First-principles data

When a C atom (in a molecule with no bond to the surface; bonded to 3 H and N; one of 4 alike) of intact adsorbed Mo(NtBu)2(NMe2)2 on β-Si3N4(0001) (6.0 NH2/nm², 6.0 NH/nm²) (coverage 0.67 per nm²) is calculated with r²SCAN+rVV10, the shortest bond length C-H is 1.09 Å, the longest bond length C-H is 1.10 Å, the bond length C-N is 1.45 Å and the height above the adsorbate-free surface's top heavy atom is 2.5 Å.